formula	symmetry	case	method	remark	surface energy [J/m2]
VAu	P21/m	(100) surface, 5.5 Å film	HSE06	doubtful: it includes the strain energy of another functional's geometry	1.30
ZrCu4S4(001) surface	No. 121	t_film = 21.4 Å	MS0	doubtful: it includes the strain energy of another functional's geometry	0.16
AlAsO4	Cmmm	(100) surface, 15.0 Å film	r2SCAN+rVV10	-	2.83
GaCoRhHf(110) surface	No. 216	t_film = 6.5 Å	MACE-MPA-0 (machine-learned potential)	-	1.68
CdS(100) surface	No. 136	t_film = 10.6 Å	optB88-vdW	doubtful: it includes the strain energy of another functional's geometry	0.39
Rh4Ru(001) surface	No. 87	t_film = 7.5 Å	HSE06	doubtful: it includes the strain energy of another functional's geometry	2.91
GaIn2P2Sb(010) surface	No. 8	t_film = 4.2 Å	r2SCAN+SOC	doubtful: it includes the strain energy of another functional's geometry	0.47
Mg3Ir2Cu	Cmmm	(100) surface, 6.4 Å film	PBEsol	-	1.68